r2SCAN predicts that Hf substituting for Nb in KNaLaNbO5 (space group P4/nmm) (1 in 4) has a total magnetic moment per cell of 1 Bohr magnetons and a max. atomic spin moment ms of 0.098 Bohr magnetons.
optB86b-vdW predicts that orthorhombic hafnium zirconium molybdenum germanide HfZr3Mo2Ge4 (space group Amm2, orthorhombic) has a density of states within about 0.4 eV of the Fermi energy of 0.383 states/eV per atom.
HSE12s predicts that tetragonal ordered Pt3Si0.5Ge0.5 (space group I-42m, tetragonal) has a calculated band gap Eg of 0.00 eV.
HSE06 predicts that orthorhombic intermetallic YbNiGa (space group Pnma, orthorhombic) (remark: doubtful: it includes the strain energy of another functional's geometry) has a formation enthalpy of -0.39 eV atom⁻¹.
r2SCAN gives the orthorhombic intermetallic V3Cr(0 1 0) surface (space group Immm, orthorhombic) (8.3 Å thick) a mean nearest-neighbour distance of 2.437 Å, a film thickness measured between the outermost atomic centers of 6.141 Å and a minimum interatomic distance of 2.380 Å.
TM predicts that neutral P on the In site (site 1 of 3) in orthorhombic ordered In0.875Al0.125P (space group Fmm2, orthorhombic) (32-atom host supercell, chemical potentials taken from the elemental phases) (remark: doubtful: it includes the strain energy of another functional's geometry) has a defect formation enthalpy ΔHf of 2.44 eV.
SevenNet-l3i5 (machine-learned potential) gives hexagonal scandium zirconium oxide Sc2ZrO (space group P63/mmc, hexagonal) (remark: doubtful: it relaxed to a cell whose proportions differ from the given one's by over 8%) a bulk modulus B0 of 96 GPa.
r2SCAN gives monoclinic yttrium scandium indium nitride Y2Sc3In3N8 (space group C2/m, monoclinic) an a-axis lattice constant of 10.37 Å, a b lattice parameter of 4.682 Å and a unit-cell parameter c of 9.384 Å.